First-principles data

ordered Zr₀.₅Ti₀.₅Cl₄ (P2, monoclinic) | PBE+D3(BJ) | formation energy referenced to the P2/c phases of ZrCl₄ and TiCl₄: 1.746 meV/atom